Computed values

| crystal | system | functional | remark | result |
|---|---|---|---|---|
| H2O adsorbed on α-cristobalite SiO2(101) with 4.9 F per nm² | coverage 0.61 per nm², intact | HSE06-D3//r2SCAN+rVV10 | not checked against measurements | adsorption energy (negative if bound) -0.27 eV |
| ZnEt2 adsorbed on Si0.5Ge0.5(100)-(2×1), with one Cl on each dimer atom | coverage 0.82 per nm², intact | r2SCAN+rVV10 | not checked against measurements; one random arrangement of the alloy; at best metastable, as a reacted form is lower in r2SCAN+rVV10 | adsorption energy (negative if bound) -0.44 eV |
| aniline adsorbed on Co(0001), with a full layer of H in fcc hollows | coverage 1.19 per nm², intact | rev-vdW-DF2 | not checked against measurements | adsorption energy (negative if bound) -0.63 eV |
| atomic Cl adsorbed on Rh(211) precovered with 5.6 CO per nm² | 1.07 nm² cell | r2SCAN+rVV10//rev-vdW-DF2 | the same calculation in rev-vdW-DF2 missed its lab check on clean surfaces; the slab's lower magnetic state isn't used | adsorption energy (negative if bound) -3.64 eV; change in adsorption energy from the clean surface (positive if weaker) 0.40 eV |
| HfF₄ over a complete fcc-hollow H adlayer on Ru(0001) | coverage 0.99 per nm², intact | vdW-DF2 | not checked against measurements | adsorption energy (negative if bound) -0.31 eV |
| OH precursor or reactant on a fluorinated α-Al₂O₃(0001) surface with 15.3 bridging fluorine atoms per nm² | coverage 0.73 per nm², intact | HSE06-D3//r2SCAN+rVV10 | not checked against measurements | adsorption energy (negative if bound) -0.12 eV |
| adsorbed BI₃ on Mo(111) | - | rev-vdW-DF2 | this method missed its lab check | adsorption energy (negative if bound) -2.43 eV; formation energy (against HI(g), BH3(g) and H2(g)) -4.13 eV |
| MoO2Cl2 adsorbed on bare α-MoO3(010) | coverage 0.77 per nm², intact | rev-vdW-DF2//r2SCAN+rVV10 | not checked against measurements | adsorption energy (negative if bound) -0.34 eV |
| Ir(EtCp)(cod) adsorbed on Ir(111) | cod: 1,5-cyclooctadiene | RPBE//rev-vdW-DF2 | the same calculation in rev-vdW-DF2 missed its lab check | adsorption energy (negative if bound) 0.24 eV; formation energy (against Ir(s), CH4(g) and H2(g)) 17.92 eV |
| W(CO)₆ on the hydroxylated (0001) surface of hexagonal La₂O₃ carrying 10.0 OH groups per nm² | coverage 0.83 per nm², intact | RPBE-D3//r2SCAN+rVV10 | not checked against measurements; one of several forms of this termination; the surface is metastable, as it has a lower form; a bond of the surface opens | adsorption energy (negative if bound) -1.13 eV |
| H2O adsorbed on bare bixbyite Y2O3(111) | coverage 0.52 per nm², intact | r2SCAN+rVV10 | at best metastable, as a reacted form is lower in r2SCAN+rVV10 | adsorption energy (negative if bound) -1.03 eV |
| atomic H adsorbed on GaAs(100)-(2×2), ending in As dimers with one H each | coverage 0.78 per nm² | HSE06-D3//r2SCAN+rVV10 | not checked against measurements; at best metastable, as a reacted form is lower in r2SCAN+rVV10; a bond of the surface opens | adsorption energy (negative if bound) -1.51 eV; adsorption energy (against half a free H2 molecule) 0.76 eV |
| InMe3 adsorbed on a free monolayer of MoS2 | coverage 0.72 per nm², intact | RPA+rSE@PBEsol//r2SCAN+rVV10 | not checked against measurements | adsorption energy (negative if bound) -0.57 eV |
| atomic S on beta-Si₃N₄(0001) with 6.0 NH₂/nm² and 6.0 NH/nm² | coverage 0.67 per nm² | RPBE-D3//r2SCAN+rVV10 | not checked against measurements; at best metastable, as a reacted form is lower in r2SCAN+rVV10 | adsorption energy (negative if bound) -1.92 eV |
| BMe3 adsorbed on Si(100)-(2×1), with one OH and one H on each dimer, and every OH on the same side of the row | coverage 0.85 per nm², intact | RPBE-D3//r2SCAN+rVV10 | not checked against measurements | adsorption energy (negative if bound) -0.37 eV |
| SiI₄ on the Si-terminated (111) surface of CoSi₂ | - | optB88-vdW//rev-vdW-DF2 | the same calculation in rev-vdW-DF2 missed its lab check | adsorption energy (negative if bound) -0.86 eV; formation energy (against HI(g), SiH4(g) and H2(g)) -3.60 eV |